r2SCAN+D4 run on Ca2CdZn3Te6 (P3m1) finished: calculated energy gap = 1.6 eV